Simulation summary

a-SiO2 with surface Si–CH3 groups (4.1 nm⁻²), one impact of a neutral 5 eV H atom, incident along the normal, aimed at a point 0.1 Å from the highest Si atom, on a line that passes 1.28 Å from H 1.7 Å above the top and 1.40 Å from C 0.8 Å above the top, slab at 0 K, depths below the host's highest atom, negative above it | r2SCAN molecular dynamics (remark: one trajectory, not a mean; a learned potential made the glass) | projectile depth at 13.6 fs -0.66 Å | projectile depth at 14.1 fs -0.66 Å | projectile depth at 16.9 fs -1.06 Å | projectile depth at 19.2 fs -1.52 Å | projectile depth at 21.4 fs -1.98 Å
P substituting for Si at the (101) twin boundary in C54 TiSi2, 1.24 solute atoms per nm², with a the shortest axis and c the longest | r2SCAN + Landauer transport (remark: this method missed its lab check on pure metals' clean boundaries; the solute hardly binds there; the solute's site lies off the boundary plane; may not be converged) | solute-induced increase in specific grain boundary resistance 0.104 fΩ m² | resistance–area product (RA) 1.09 fΩ m² | average electron reflection coefficient 41.1 % | area-normalized Landauer conductance 0.3789 ×10¹⁵ S/m²
monoclinic Ga2O3, complex formed by a S atom occupying an O lattice site and a N atom occupying an O lattice site, charge +1, on the O site with 3 Ga at 1.84 to 1.94 Å, atom: Ga with 5 O at 1.88 to 2.19 Å and 1 S at 2.31 Å, 2.3 Å from the defect | HSE06 ΔSCF on r2SCAN geometries (remark: such values missed their lab check, which had only other elements) | Ga 2p BE shift referenced to the same crystallographic site in the pristine host 0.54 eV | Ga 2p core-level binding energy shift relative to the average over Ga sites in the perfect crystal 0.50 eV
MoOCl4 adsorbed on bare monoclinic HfO2(-111), coverage 0.76 per nm², intact | RPBE-D3//r2SCAN+rVV10 (remark: not checked against measurements) | E_slab+ads − E_slab − E_ads,free -2.65 eV
3C-SiC [F-43m], vanadium (V, which isn't a vacancy) on Si's site, 3C polytype, charge -1, spin 1, about Td symmetry, nucleus: Si with 4 C at 1.89 Å, 5.34 Å from the atom with the most spin, mean of 12 alike | PBEsol on HSE06 geometries (remark: not a gapped ground state in this method) | atomic spin population (Voronoi partitioning) 0.006 electrons
O vacancy with added F near the amorphous ZrO2/amorphous Al2O3 interface, 5.2 Å into the amorphous Al2O3 from interface 1 | HISS (remark: one site in one model; a metastable level in HSE06; involves a charge at which the stack's own anions bond to each other; the same calculation in HSE06 missed its lab check) | thermodynamic transition level ε(+3/+2) relative to the valence band maximum of amorphous ZrO2 1.30 eV
otherwise H-covered Si(110), gain peak (mostly the scissor of BH2 bonded to Ge) in the infrared difference spectrum (after less before, reacting groups only, field normal to the surface, 20 cm-1 line width) of the step BH3(g) → BH2* + H* (at two bonded surface atoms (bare Ge and bare Ge)), 1.3 nm² cell | r2SCAN+rVV10 (remark: the product may have lower forms) | ω_harm 1120 cm-1
AlN, complex formed by a Si atom occupying an Al lattice site and a Sc atom occupying an Al lattice site, charge 0, spin 1/2, about C1 symmetry, nucleus: Sc with 4 N at 2.05 to 2.13 Å, part of the defect and with the most spin | r2SCAN on HSE06 geometries (remark: not checked against measurements) | scandium-45 quadrupole coupling constant (QCC) -20.1 MHz
HfBr2* → HfBr* + Br* on Si-terminated HfSi(210) (b < c < a) | rev-vdW-DF2 (remark: this method puts whole depositions too far uphill) | reaction energy for separately adsorbed reactants and products 1.03 eV
a regular O atom (as a self-trapping site) near the interface of amorphous HfO2 on amorphous In3GaZn2O8, 1.3 Å into the amorphous In3GaZn2O8 from interface 1, at a site bonded to 1 Hf + 2 In | TASK (remark: one site in one model; shallow levels aren't counted) | stable charge q between the valence and conduction band edges of a-In3GaZn2O8 0.00 e
Mg,W-codoped polar orthorhombic Hf0.5Zr0.5O2 (Pca2₁) with 6.25% Mg and 6.25% W on the cation sites, stress-free, one quasi-random Hf14Zr14Mg2W2O64 cell, lowest unconstrained path found for polarization reversal in 32 formula units | HSE06 on r2SCAN+rVV10 geometries (remark: not checked against measurements) | switching barrier Eb 26.1 meV per formula unit
polar orthorhombic (Pca21) HfO2 with La on 6.25% of the cation sites and compensating vacancies on 1.56% of the O sites, (111) film at -1% biaxial strain, one quasi-random Hf30La2O63 cell, uniform polarization reversal with oxygen crossing the cation planes, through Pbcm | PBEsol (remark: the same calculation in r2SCAN+rVV10 missed its lab check; real films switch at far lower fields) | Ec,int from the path's maximum slope, forward direction 17.5 MV/cm | Ec (intrinsic, max. path slope, backward) 17.2 MV/cm
inward transport of carbon atoms at the (0001)-oriented titanium surface, 1.9 C atoms/nm², from its most stable site up to 2.15 Å deep to that 2.15 to 4.3 Å deep | BEEF-vdW + harmonic transition-state theory on rescaled rev-vdW-DF2 geometries and vibrations (remark: the same calculation in rev-vdW-DF2 missed its lab check; magnetic, but relaxed without spin; a whole plane shifted sideways, so it may depend on the slab's size) | lg(k/s⁻¹) at 200 °C -0.6 | lg(k/s⁻¹) at 300 °C 1.8 | lg(k/s⁻¹) at 400 °C 3.5
ZnO, complex formed by a Na atom occupying a Zn lattice site and a Na atom occupying a Zn lattice site, in its lowest form at each charge | HSEsol (remark: not checked against measurements) | relaxation volume in charge state -1 with the Fermi level at the valence band maximum 11.3 Å³ | V_rel (q = -1, EF = CBM) 8.9 Å³ | formation energy shift per percent of tensile biaxial (001) strain, q = -1, at EF = EV -142 meV/% | strain derivative of the defect formation energy under uniaxial tension along [100], charge state -1, Fermi level at the VBM -39 meV/%
bare (100) face of MgO, surface Mg atom (bonded to 5 O; 2.2 Å below the adsorbate-free surface's top heavy atom) beside the adsorbed product of the step Si2Cl6 → SiCl3* + SiCl3* (SiCl3 = trichlorosilyl), coverage 0.71 per nm² | PBEsol ΔSCF on r2SCAN+rVV10 geometries (remark: its lab check passed, but had no case like this; its calibration, in a metal, may not carry over; the product may have lower forms) | Mg 2p3/2 BE (vs. E_vac of the adsorbate-free surface, one-point calibration to experiment) 53.48 eV
clean GaN (10-10) facet, neutral As atom on N's site, 1.32 nm² cell | r2SCAN+rVV10 | Bader charge of As in the top atomic layer -0.72 e | Bader atomic charge of As in layer 2 -0.86 e | Bader charge of the As atom in the third atomic layer -1.04 e | net Bader charge on the As atom, fourth atomic layer -1.00 e | As Bader charge, sixth atomic layer -1.02 e
Si2H6* + F* → SiH3SiH2* + HF* over the Mo/Si-terminated (110) face of tetragonal MoSi2 | RPBE//rev-vdW-DF2 (remark: an adsorbate has partly split) | activation energy relative to the separately adsorbed reactants 1.12 eV
amorphous oxide with a metal composition of In:Ga:Zn = 1:4:1, O atom (bonded to 2 In and 1 Ga; 3.35 Å from the defect) at an O vacancy holding one H (charge -1; as H on metal; the missing O was bonded to 3 Ga; nearest metals Ga at 1.6 Å, Ga at 1.7 Å, Ga at 2.1 Å, Ga at 3.4 Å and Ga at 3.5 Å) | LAK on r2SCAN geometries (remark: such values missed their lab check; a learned potential made the glass; metals trap two of the electrons, and in HSE06 such forms are almost never as stable as charge +1) | ¹⁷O quadrupole coupling constant (C_Q) 4.25 MHz
one O atom on free-standing monolayer h-BN with a 21.8° tilt boundary of pentagons and heptagons, with B-B bonds, the relaxed defect's two sides differ, and one is called the upper, where it lands from below | HSE06-D3(BJ) on r2SCAN+rVV10 geometries (remark: the gap may be that of the cell's other boundary) | calculated electronic bandgap at the Gamma point (periodic sheet, 96 atoms) 4.26 eV
oxygen interstitial close to the amorphous La2O3/amorphous SiO2 interface, 2.0 Å into the amorphous SiO2 from interface 1, bonded to 1 La + 1 O + 1 Si at charge 0, bonded to 2 Si at charge -2 | HSE06 (remark: one site in one model; shallow levels aren't counted; includes a wider rearrangement of the stack) | equilibrium trap charge state with EF at Ev of a-La2O3 0.00 e | q at EF = E_CBM of amorphous La2O3 -2 e
Σ3 (111)[1-10] symmetric tilt grain-boundary diffusion of the substitutional P–vacancy pair, vacancy on Rh sites, in CsCl-type RhAl | RPBE (remark: not checked against measurements) | defect segregation energy, E_seg, from the RhAl bulk to the boundary (negative for attraction) -2.02 eV
Hf [P63/mmc], cleavage fracture on (0001) planes, cut between atomic planes 2.52 Å apart | r2SCAN (remark: r2SCAN probably overstates the clean faces' magnetism) | energy per unit area to pull the two half-crystals rigidly apart by 0.15 Å 0.064 J m-2 | energy per unit area to pull the two half-crystals rigidly apart by 0.3 Å 0.232 J m-2 | energy per unit area to pull the two half-crystals rigidly apart by 0.45 Å 0.474 J m-2 | energy per unit area to pull the two half-crystals rigidly apart by 0.6 Å 0.761 J m-2 | energy per unit area to pull the two half-crystals rigidly apart by 0.8 Å 1.182 J m-2 | energy per unit area to pull the two half-crystals rigidly apart by 1.05 Å 1.716 J m-2
alpha-Al2O3 [R-3c], Mg on Al's site, net spin 2 μB at charge +1 and 1 μB at charge 0 | HISS (remark: such values missed their lab check) | effective phonon energy ħΩ in charge state +1, along the +1/0 configuration coordinate 54 meV | E_rel (q = 0, from the q = +1 geometry) 1.88 eV | Huang–Rhys factor S for relaxation in charge state 0 from the geometry of charge state +1 28 | effective phonon energy ħΩ in charge state 0, along the +1/0 configuration coordinate 61 meV | FWHM at 0 K of the luminescence from electron capture by a centre of charge +1 0.83 eV
clean (110) facet of NiAl, ordered monolayer of the phosphonic acid C6H7O3P (R-PO(OH)2 → RPO3H* + ½ H2, R = phenyl), 3.46 molecules per nm², 2 per cell | BEEF-vdW on rev-vdW-DF2 geometries (remark: this kind of calculation missed its lab check; such changes were mostly too negative) | ΔΦ -1.81 eV
rutile MgF2 [P42/mnm], Pb on Mg's site | DD-RSH-CAM (remark: spin-orbit coupling matters here, and is left out; the host's gap may be too wide) | (0/−) level relative to the valence band maximum 12.33 eV | (0/−) level's depth below the conduction band minimum 1.88 eV | (−/2−) level relative to the valence band maximum 13.11 eV | (−/2−) level's depth below the conduction band minimum 1.11 eV
β-Si3N4(10-10) with 4.5 NH2 and 4.5 NH per nm², band of the symmetric C-H stretch of CH3 bonded to Si (3 modes per cell) at the reacting site after the step N-H* + SiMe3(NMe2) → N-SiMe3* + HNMe2, 1.3 nm² cell | r2SCAN+rVV10 (remark: the product may have lower forms) | average length of the stretching bonds 1.094 Å | Cartesian interatomic force constant along the bond 29.9 eV/Å²
InAl3As4 [P-43m], Fe atom occupying an In lattice site, an ordered alloy, in the growth that favours it most, with chemical potentials relative to the elements of 0 eV for Fe and -0.56 eV for In | r2SCAN with HSE06 band edges (remark: not checked against measurements) | E_form at the VBM (q = 0) 0.94 eV | E_form at the VBM (q = -1) 2.05 eV | E_form at the VBM (q = -2) 4.32 eV | midgap formation energy 0.94 eV
regular Sn-Al bond with added F near the interface of amorphous Al2O3 on SnO(001), 0.7 Å into the SnO from interface 1 | HISS (remark: one site in one model; shallow levels aren't counted; the passivant doesn't stay bonded at the defect) | charge state with the lowest formation energy at every Fermi level in the SnO gap -1 e
bare Mo(110) substrate, ordered monolayer of the alcohol C4H10O (R-OH → RO* + ½ H2, R = butyl), 3.58 molecules per nm², 1 per cell | rev-vdW-DF2 (remark: this kind of calculation missed its lab check) | coating thickness t (highest atom of the surface before coating to highest atom of the monolayer, H ignored) 4.9 Å
gaseous InH2(NMe3), name: dihydrido(trimethylamine)indium | G0W0@ωB97X-D3(BJ)//ωB97X-D3(BJ) (remark: not checked against measurements) | ionization energy of occupied level 1, counted from the highest, degenerate levels grouped 6.5 eV | ionization energy of occupied level 2, counted from the highest, degenerate levels grouped 9.3 eV | ionization energy of occupied level 3, counted from the highest, degenerate levels grouped 9.8 eV | ionization energy of occupied level 4, counted from the highest, degenerate levels grouped 10.1 eV | ionization energy of occupied level 5, counted from the highest, degenerate levels grouped 12.6 eV | ionization energy of occupied level 6, counted from the highest, degenerate levels grouped 13.1 eV
Si2H6 on the Si-terminated PtSi(011) surface (axes b < a < c) with a precoverage of 5.1 F per nm², 1.58 nm² cell | rev-vdW-DF2 (remark: it may split as it lands) | longest Si-H bond length in the adsorbate 1.56 Å | internal Si-Si bond length of the adsorbate 2.35 Å
interstitial H near the interface of Al2O3 on cation-terminated In0.5Ga0.5As(001), 4.3 Å into the In0.5Ga0.5As from interface 1, the upper cation-terminated (001) face of In0.5Ga0.5As against Al2O3, bonded to 1 As at charge +1, bonded to 1 Ga at charge -1, Fermi level at the VBM of In0.5Ga0.5As, against H2 molecules | r2SCAN (remark: one site in one model; not checked against measurements) | formation energy, charge state 0 1.63 eV | formation energy, charge state -1 1.83 eV